With DFT-r2SCAN, we obtain for Ba2PdInO6 [Fm-3m] an elastic stiffness constant C11 of 262 GPa, an elastic stiffness constant C12 of 85.9 GPa and an elastic stiffness constant C44 of 70.9 GPa. With DFT-r2SCAN, we obtain for SrNb₅O₈ [P4/m] an elastic stiffness constant C11 of 290 GPa, an elastic stiffness constant C12 of 153 GPa, an elastic stiffness constant C13 of 73.2 GPa, an elastic stiffness constant C33 of 534 GPa, an elastic stiffness constant C44 of 70.5 GPa and an elastic stiffness constant C66 of 51.5 GPa. Calculations on LuFeH₅ [Cmcm] with DFT-r2SCAN yield an elastic stiffness constant C11 of 219 GPa, an elastic stiffness constant C12 of 47.4 GPa, an elastic stiffness constant C13 of 48.3 GPa, an elastic stiffness constant C22 of 165 GPa, an elastic stiffness constant C23 of 31.2 GPa and an elastic stiffness constant C33 of 224 GPa. Calculations on Pd₅AgSi [P4/mmm] with DFT-r2SCAN yield an elastic stiffness constant C11 of 216 GPa, an elastic stiffness constant C12 of 151 GPa, an elastic stiffness constant C13 of 129 GPa, an elastic stiffness constant C33 of 220 GPa, an elastic stiffness constant C44 of 50.0 GPa and an elastic stiffness constant C66 of 87.8 GPa. Calculations on Ti₆Sn₂P [P6̄2m] with DFT-r2SCAN yield an elastic stiffness constant C11 of 206 GPa, an elastic stiffness constant C12 of 77.8 GPa, an elastic stiffness constant C13 of 109 GPa, an elastic stiffness constant C33 of 149 GPa and an elastic stiffness constant C44 of 79.6 GPa. Calculations on (C₄H₆O₂N₂)(C₂H₂O₄)·2H₂O [P1̄] with r2SCAN+rVV10 yield an elastic stiffness constant C11 of 81.0 GPa, an elastic stiffness constant C12 of 17.3 GPa, an elastic stiffness constant C13 of 12.6 GPa, an elastic stiffness constant C22 of 29.1 GPa, an elastic stiffness constant C23 of 15.9 GPa and an elastic stiffness constant C33 of 22.2 GPa. With r2SCAN+U, we obtain for Ni₂CrO₂(BO₃) [Pbam] an elastic stiffness constant C44 of 53.0 GPa, an elastic stiffness constant C55 of 79.2 GPa and an elastic stiffness constant C66 of 127 GPa. Calculations on C₂H₈B₂F₆LiNO [Cmcm] with r2SCAN+rVV10 yield an elastic stiffness constant C11 of 32.6 GPa, an elastic stiffness constant C12 of 17.3 GPa, an elastic stiffness constant C13 of 10.0 GPa, an elastic stiffness constant C22 of 27.8 GPa, an elastic stiffness constant C23 of 7.8 GPa and an elastic stiffness constant C33 of 37.6 GPa. With DFT-r2SCAN, we obtain for Pd4Ag2Au5 [P-1] an elastic stiffness constant C24 of -12.2 GPa, an elastic stiffness constant C25 of -6.1 GPa, an elastic stiffness constant C26 of -3.8 GPa, an elastic stiffness constant C34 of 6.5 GPa, an elastic stiffness constant C35 of 13.5 GPa and an elastic stiffness constant C36 of -11.1 GPa. With r2SCAN+rVV10, we obtain for RuBi4Br2 [C2/m] an elastic stiffness constant C11 of 41.8 GPa, an elastic stiffness constant C12 of 5.8 GPa, an elastic stiffness constant C13 of -3.3 GPa, an elastic stiffness constant C22 of 77.8 GPa, an elastic stiffness constant C23 of 5.0 GPa and an elastic stiffness constant C33 of 50.0 GPa. With DFT-r2SCAN, we obtain for Co3NiAs4 [Pm] an elastic stiffness constant C11 of 264 GPa, an elastic stiffness constant C12 of 114 GPa, an elastic stiffness constant C13 of 113 GPa, an elastic stiffness constant C22 of 251 GPa, an elastic stiffness constant C23 of 91.6 GPa and an elastic stiffness constant C33 of 218 GPa. With DFT-r2SCAN, we obtain for Ga2TiO5 [P21] an elastic stiffness constant C44 of 106 GPa, an elastic stiffness constant C55 of 63.1 GPa, an elastic stiffness constant C66 of 75.7 GPa, an elastic stiffness constant C15 of 7.2 GPa, an elastic stiffness constant C25 of -19.0 GPa and an elastic stiffness constant C35 of -3.2 GPa. With DFT-r2SCAN, we obtain for NiRh₃Ge₄ [Pm] an elastic stiffness constant C46 of -3.2 GPa. With r2SCAN+U, we obtain for monoclinic FeNbO4 [P2/c] an elastic stiffness constant C11 of 301 GPa, an elastic stiffness constant C12 of 162 GPa, an elastic stiffness constant C13 of 166 GPa, an elastic stiffness constant C22 of 287 GPa, an elastic stiffness constant C23 of 126 GPa and an elastic stiffness constant C33 of 337 GPa. Calculations on Sr₂ScOsO₆ [P2₁/c] with DFT-r2SCAN yield an elastic stiffness constant C44 of 79.2 GPa, an elastic stiffness constant C55 of 81.5 GPa, an elastic stiffness constant C66 of 81.4 GPa, an elastic stiffness constant C15 of -3.7 GPa, an elastic stiffness constant C25 of -1.8 GPa and an elastic stiffness constant C35 of 4.8 GPa. With DFT-r2SCAN, we obtain for Mg₂ZrRh₃ [P3̄m1] an elastic stiffness constant C11 of 246 GPa, an elastic stiffness constant C12 of 106 GPa, an elastic stiffness constant C13 of 98.3 GPa, an elastic stiffness constant C33 of 249 GPa, an elastic stiffness constant C44 of 67.5 GPa and an elastic stiffness constant C14 of 2.1 GPa.